Simulation summary

optPBE-vdW run on GdMn2Si2 (No. 139), +1.6% biaxial strain in the (001) plane finished: computed band gap = 0.00 eV
HSE06 run on UPt2In (No. 139), +3% biaxial strain in the (001) plane finished: computed band gap = 0.00 eV
PBEsol run on Ca2CrVO6 (No. 12) finished: computed band gap = 0.00 eV
LDA (VWN) run on Hf3PdNi2 (P4/mmm) finished: computed band gap = 0.00 eV
LC-ωPBE run on Cd6TiO8 (No. 225), at 2 GPa finished: computed band gap = 6.93 eV
r2SCAN run on TaIr3Mg2 (No. 123), at 5 GPa finished: computed band gap = 0.00 eV
HSE06 run on NiAgCu2In2 (P3m1) finished: computed band gap = 0.00 eV
HSEsol run on tantalum monosulfide (No. 194) finished: computed band gap = 0.00 eV